First-principles data

Crystal	Space group	Method	Remark	Formation energy [eV per atom]
Au$_{2}$BiSbTe$_{4}$	Cc	GGA-PBEsol	doubtful: it includes the strain energy of another functional's geometry	0.0
Dy$_{4}$Mn$_{5}$Co$_{3}$	P6$_{3}$/mmc	GGA-PBE	-	0.0
Nb3Ga2	P4/mbm	rSCAN	doubtful: it includes the strain energy of another functional's geometry	-0.5
Ta3Ni3B	Fd-3m	GGA-PBE	-	-0.3
RuBi$_{2}$FeO$_{6}$	R3	GGA-PBE	doubtful: it includes the strain energy of another functional's geometry	-1.0
SnZnO$_{2}$	P4mm	LDA	-	-1.2
MoRuSe2Te2	P2/m	LDA	doubtful: it includes the strain energy of another functional's geometry	-0.3
Zn$_{2}$SnGeO$_{6}$	R3	GGA-PBEsol	doubtful: it includes the strain energy of another functional's geometry	-1.6